Within r2SCAN+rVV10, P42/mnm GeO2(100) on Fm-3m PbSe(100) is found to have a work of separation (WoS) of 0.45 J/m^2, a shortest interfacial contact distance of 2.75 angstrom and a dipole-induced potential shift at the interface of 1.05 eV.
Within r2SCAN+rVV10, Cmcm V2B3(010) on P213 RuSi(100) (remark: this method failed a lab check: work of separation) is found to have a work of separation (WoS) of 4.56 J/m^2.
Pnma NdScO3(001) on F-43m BAs(110) was studied in r2SCAN+rVV10 with HSE06 band edges (remark: 4f levels left out), where its barrier height for holes going from NdScO3 to BAs equals -3.85 eV and its barrier height for electrons going from BAs to NdScO3 equals 0.52 eV.
largely disordered Al3Y on top of amorphous HfSiO4, interfacial oxygen 4.5 nm⁻² was studied in r2SCAN (remark: a learned potential made the glass), where its work function of the separated electrode equals 3.350 eV.
the fluorite-type PtIn2(110)/cubic TaN(100) interface was studied in r2SCAN+rVV10, where its work of separation (WoS) equals 1.60 J/m^2, its shortest interfacial contact distance equals 2.56 angstrom and its contact potential difference Φ(PtIn2) − Φ(TaN) equals 1.43 eV.
Im-3m W(110) on Cmc21 Ge2ON2(110) was studied in r2SCAN+rVV10 (remark: this method failed a lab check: work of separation), where its work of separation (WoS) equals 2.89 J/m^2.
Within r2SCAN+rVV10, P63/mmc NiSb(10-11) on P-4m2 AlGaAs2(001) [zincblende (100)] (remark: this method failed a lab check: work of separation) is found to have a work of separation (WoS) of 1.48 J/m^2.
amorphous Mg0.6Ga0.4O1.2 on 4H-SiC was studied in dielectric-dependent PBE0 (remark: a learned potential made the glass), where its theoretical energy gap of the insulator equals 5.314 eV.
Ru3Ti on top of amorphous HfO2 was studied in r2SCAN with HSE06 band edges (remark: a learned potential made the glass; doubtful), where its Schottky barrier to the valence band equals 3.772 eV.
Within r2SCAN, the RhO2–AlGaN2(000-1) interface is found to have an interface energy E_int of -2.92 J/m^2.
Within r2SCAN, amorphous Hf0.8Al0.2O1.9 on Ge (remark: a learned potential made the glass; this method failed its lab check) is found to have a gate insulator density ρ_ins of 7.823 g/cm³ and an optical dielectric constant of the insulator of 3.777.
the Si1−xGex (x = 0.5625)–Ge heterointerface (substrate: Si(001)) was studied in HSE06 with spin–orbit coupling, where its barrier height for electrons going from Si0.4375Ge0.5625 to Ge equals 0.195 eV, its barrier height for holes going from Si0.4375Ge0.5625 to Ge equals -0.473 eV, its theoretical energy gap of Si0.4375Ge0.5625 equals 0.733 eV and its theoretical energy gap of Ge equals 0.455 eV.